DFT results

| Compound | Symmetry | System | Functional | Remark | Result | experiment |
|---|---|---|---|---|---|---|
| tetragonal SnZnCu2O4 | #99 | at 4 GPa | r2SCAN+D3(BJ) | - | density of states within about 0.2 eV of the Fermi level 0.251 states/eV per atom | - |
| hexagonal AlCrTi4N2 | #187 | uniaxially strained by +1% along [0001], zero transverse strain | DFT (PBEsol) | - | density of states within about 0.2 eV of the Fermi level 0.696 states/eV per atom; spin polarisation near the Fermi level -3.69 %; largest spin moment on one atom 2.184 μB; energy relative to the unstrained cell 1.139 meV/atom; uniaxial stress, positive in tension 2.988 GPa | - |
| tetragonal Ti2CS2 | #139 | - | DFT (LDA) | doubtful | density of states within about 0.2 eV of the Fermi level 0.276 states/eV per atom | - |
| rhombohedral PdFe | #166 | -3% equibiaxial strain in (0001), other strain components zero | DFT (PBEsol) | - | density of states within about 0.2 eV of the Fermi level 0.719 states/eV per atom; mean Fermi velocity 4.440 10⁵ m/s; spin polarisation near the Fermi level -55.83 %; largest spin moment on one atom 2.749 μB; energy relative to the unstrained cell 37.33 meV/atom; mean in-plane stress, positive in tension -16.19 GPa | unstrained PdFe (CuAu (L1_0) type, ordered, P4/mmm): ordered moment = 2.9 μB (for Fe, extrapolated to 0 K, neutron diffraction and magnetization) |
| B2 YMg | - | - | DFT (r2SCAN) | - | density of states within about 0.2 eV of the Fermi level 1.123 states/eV per atom; mean Fermi velocity 3.595 10⁵ m/s | - |
| tetragonal ScCuRbN2 | #115 | +3% uniaxial strain parallel to [100] | DFT (LDA) | - | density of states within about 0.2 eV of the Fermi level 0.652 states/eV per atom; largest spin moment on one atom 0.000 μB | - |
| FeS | P63/mmc | - | DFT (PBE) | - | density of states within about 0.2 eV of the Fermi level 1.052 states/eV per atom; mean Fermi velocity 2.656 10⁵ m/s | - |
| hexagonal NbCoSe4 | #187 | - | DFT (LDA) | - | density of states within about 0.2 eV of the Fermi level 0.772 states/eV per atom | - |
| tetragonal BaSi2 | #139 | - | DFT (PBE) | - | density of states within about 0.2 eV of the Fermi level 0.386 states/eV per atom; mean Fermi velocity 8.510 10⁵ m/s; energy relative to the Pnma structure 293.7 meV/atom | - |
| hexagonal CoMnY2O6 | #187 | - | DFT (PBEsol) | not the ground state | density of states within about 0.2 eV of the Fermi level 0.444 states/eV per atom; spin polarisation near the Fermi level -71.05 %; largest spin moment on one atom 3.006 μB | - |
| hcp Ag | P63/mmc | - | SCC-DFTB (tight binding) | - | density of states within about 0.2 eV of the Fermi level 0.355 states/eV per atom; mean Fermi velocity 11.11 10⁵ m/s | - |
| trigonal VTiHfN3 | #156 | biaxially strained by -1.6% in the (10-10) plane | WC | - | density of states within about 0.2 eV of the Fermi level 0.492 states/eV per atom | - |